crystal	space group	system	method	remark	result
BaIrGe	P213, #198	Ca_Ba defect, 1 in 8	optPBE-vdW	-	substitution energy E_sub 0.24 eV
Li2MnSiO4	Pmn21, #31	Cu_Mn defect, 1 in 4	RS-DDH	-	calculated HOMO-LUMO gap 3.353 eV; M_tot per cell 16 μB; highest spin moment of any atom 4.299 μB
Hf2TiVO8	Pmmm, #47	Va_O (q = 0) defect (next to 2 Hf and 1 V), 36-atom cell, from the pure elements	r2SCAN	doubtful	E_form 5.23 eV
HfTa5C6	P-3m1	neutral Hf-on-Ta antisite (site 2 of 3), 48-atom cell, from the pure elements	PBEsol	-	E_form -0.82 eV
Bi3Sb3S4Te5	P1, #1	-	HSE06+D3(BJ)	-	calculated largest spacing between adjacent energy levels near the Fermi level 0.830 eV; calculated HOMO-LUMO gap 0.830 eV
Ba4Cu4P2SbAs	Imm2, #44	-	PBEsol	-	crystallographic density Dx 5.987 g/cm3; average distance from each atom to its closest neighbor 2.736 Å; cell length a 4.275 Å; unit-cell parameter b 18.54 Å; cell length c 7.435 Å; average distance from As to its 3 nearest neighbors 2.404 Å
La4Pd2Ag5	P2/m	(100) surface, 22.1 Å film	r2SCAN+SOC	doubtful: it includes the strain energy of another functional's geometry	specific surface energy 0.88 J m⁻²
Li4V4Os4Sn3Pb	P-43m, #215	-	SOGGA	-	G_Hill 55.43 GPa; isotropic Young's modulus in the Voigt–Reuss–Hill (VRH) scheme 150.6 GPa; highest Γ-point phonon frequency of the simulation cell 436.0 1/cm; enthalpy of mixing ΔH_mix from the F-43m end members LiVOsSn and LiVOsPb 0.237 meV/atom; polycrystalline Poisson's ratio ν (Hill average) 0.359; longitudinal acoustic velocity (polycrystalline average) 4.771 km/s